Simulation summary

Task: estimate the ωB97X-D3(BJ) result for an intermediate of the gas-phase reaction Ru(EtCp)(dmpd) + Si(NH2)4 → Ru(EtCp)(NH2) + Si(NH2)3(CH(C(CH2)(CH3))2) (singlet, with both the old and the new bonds; second reactant: a molecular model of an amino group; surface modeled: silicon nitride; dmpd: 2,4-dimethylpentadienyl).
Answer: entropy at 298 K and 1 bar relative to the separated reactants -207.5 J/(mol K), Ru-N distance (additional bond between the two reactants) 2.12 Å, Ru-N Mayer bond order (additional bond between the two reactants) 0.52 and total Hirshfeld charge on the first reactant's atoms 0.06 e

Task: estimate the ωB97X-D3(BJ) result for the product complex of the gas-phase ligand exchange W(CH3)6 + AlCl3 → W(CH3)5Cl + Al(CH3)Cl2 (singlet).
Answer: entropy at 298 K and 1 bar relative to the separated reactants -186.3 J/(mol K), W-Cl distance (additional bond between the two reactants) 2.68 Å, W-Cl Mayer bond order (additional bond between the two reactants) 0.47 and total Hirshfeld charge on the first reactant's atoms 0.04 e

Q: What does ωB97X-D3(BJ) give for the reactant complex of the gas-phase abstraction Ru(MeCp)2 + O → Ru(cyclo[C(CH2)CHCHCHCH])(MeCp) + OH (triplet)?
A: The entropy at 298 K and 1 bar relative to the separated reactants is -111.7 J/(mol K), the Ru-O distance (additional bond between the two reactants) is 2.49 Å, the Ru-O Mayer bond order (additional bond between the two reactants) is 0.41, the total Hirshfeld charge on the first reactant's atoms is 0.25 e and the net spin population on the first reactant's atoms is 0.56.

Task: estimate the ωB97X-D3(BJ) result for the product complex of the gas-phase ligand exchange MoO2F2 + TiCl4 → MoO2ClF + TiCl3F (singlet).
Answer: entropy at 298 K and 1 bar relative to the separated reactants -160.2 J/(mol K), O-Ti distance (additional bond between the two reactants) 1.92 Å, O-Ti Mayer bond order (additional bond between the two reactants) 0.63 and total Hirshfeld charge on the first reactant's atoms 0.03 e

Q: What does ωB97X-D3(BJ) give for the product complex of the gas-phase ligand exchange Ru(CH3)2Cl2 + Al(CH3)3 → Ru(CH3)3Cl + Al(CH3)2Cl (triplet)?
A: The entropy at 298 K and 1 bar relative to the separated reactants is -184.4 J/(mol K), the Cl-Al distance (additional bond between the two reactants) is 2.28 Å, the Cl-Al Mayer bond order (additional bond between the two reactants) is 0.63, the total Hirshfeld charge on the first reactant's atoms is 0.01 e and the net spin population on the first reactant's atoms is 1.93.

Task: estimate the ωB97X-D3(BJ) result for the WO(CH₃)₄···Al(CH₃)₂F product complex formed by gas-phase ligand exchange between WO(CH₃)₃F and Al(CH₃)₃ (singlet).
Answer: entropy at 298 K and 1 bar relative to the separated reactants -218.6 J/(mol K), O-Al distance (additional bond between the two reactants) 1.87 Å, O-Al Mayer bond order (additional bond between the two reactants) 0.66 and total Hirshfeld charge on the first reactant's atoms -0.01 e

Q: What does ωB97X-D3(BJ) give for the gas-phase Sc(N(CH₃)₂)3···H reactant complex of the abstraction giving Sc(CH₃NCH₂)(N(CH₃)₂)2 + H₂ (doublet)?
A: The entropy at 298 K and 1 bar relative to the separated reactants is -95.4 J/(mol K), the Sc-H distance (additional bond between the two reactants) is 1.88 Å, the Sc-H Mayer bond order (additional bond between the two reactants) is 0.97, the total Hirshfeld charge on the first reactant's atoms is 0.27 e and the net spin population on the first reactant's atoms is 1.00.

Task: estimate the ωB97X-D3(BJ) result for the product complex of the gas-phase abstraction Cu(acac)2 + O → Cu(CH3C(O)CHC(CH2)O)(acac) + OH (quartet; acac: acetylacetonate).
Answer: entropy at 298 K and 1 bar relative to the separated reactants -93.1 J/(mol K), total Hirshfeld charge on the first reactant's atoms 0.22 e and net spin population on the first reactant's atoms 2.05